Computed values

crystal & space group & case & functional & remark & result \\
\hline
Zn2In2GaGe & #2 & P-1-ordered, unlike-pair fraction 33% & SOGGA & - & DOS near EF (about ±0.4 eV) 0.356 states/eV per atom \\
CoAl2 & Fddd & on the lattice of CoCd2 & DFT (PBEsol) & - & DOS near EF (about ±0.4 eV) 0.838 states/eV per atom; spin polarisation in the vicinity of the Fermi level -26.86 %; largest local spin magnetic moment μ_spin 0.308 μB \\
ThSi2-type YSi2 & - & - & DFT (PBEsol) & - & DOS near EF (about ±0.4 eV) 0.428 states/eV per atom \\
Mn2Ag2AsS6 & C2/c & - & DFT (PBEsol) & - & DOS near EF (about ±0.4 eV) 0.390 states/eV per atom; spin polarisation in the vicinity of the Fermi level -51.20 % \\
PdSn3 & #64 & (001) plane strained biaxially by +1% & DFT (r2SCAN) & - & DOS near EF (about ±0.4 eV) 0.359 states/eV per atom; energy difference ΔE with respect to the unstrained lattice 1.780 meV atom⁻¹; half-trace of the in-plane stress tensor (compression negative) 1.234 GPa \\
NbW3S4Se4 & #44 & - & HSEsol & - & DOS near EF (about ±0.4 eV) 0.229 states/eV per atom \\
NiCo5Ge3 & #193 & pressure: 6 GPa & DFT-LDA & - & DOS near EF (about ±0.4 eV) 1.032 states/eV per atom; spin polarisation in the vicinity of the Fermi level -6.07 %; largest local spin magnetic moment μ_spin 0.168 μB \\
HfW3Se5Te3 & #156 & - & DFT-LDA & - & DOS near EF (about ±0.4 eV) 0.442 states/eV per atom \\
Y3Rh2ZnAu2 & #40 & applied [100]–[001] shear of +3% & DFT (PBEsol) & - & DOS near EF (about ±0.4 eV) 0.604 states/eV per atom; energy difference ΔE with respect to the unstrained lattice 2.580 meV atom⁻¹; shear stress component 1.385 GPa \\
Fe4Pt6CoNi & #123 & pressure: 4 GPa & DFT (PBEsol) & - & DOS near EF (about ±0.4 eV) 1.025 states/eV per atom; spin polarisation in the vicinity of the Fermi level -29.11 %; largest local spin magnetic moment μ_spin 2.856 μB \\
In3TeSeS2 & #1 & - & DFT-LDA & - & DOS near EF (about ±0.4 eV) 0.236 states/eV per atom \\
BaIn & #63 & - & DFT (r2SCAN) & doubtful: it relaxed to a cell whose proportions differ from the given one's by over 8% & DOS near EF (about ±0.4 eV) 0.807 states/eV per atom; energy per atom referenced to the P-1 structure 26.62 meV atom⁻¹ \\
WTiV2O8 & Cm & - & DFT (r2SCAN) & - & DOS near EF (about ±0.4 eV) 0.240 states/eV per atom; spin polarisation in the vicinity of the Fermi level 71.21 %; largest local spin magnetic moment μ_spin 1.893 μB \\
Hf4Ta4TeSe3 & I4mm & - & HSE06+D3(BJ) & - & DOS near EF (about ±0.4 eV) 0.428 states/eV per atom \\
PdSe2 & #205 & pressure: 6 GPa & hybrid DFT (HSE06) & - & DOS near EF (about ±0.4 eV) 0.450 states/eV per atom \\
Pd4AgAu2 & #15 & - & DFT (r2SCAN) & - & DOS near EF (about ±0.4 eV) 0.987 states/eV per atom \\